Q: What does GGA-PBE give for ordered Ta₀.₅Nb₀.₅C (space group P6̄m2, #187) (P6̄m2 site ordering, fraction of unlike pairs = 33%)?
A: The V/N is 13.2 A^3/atom.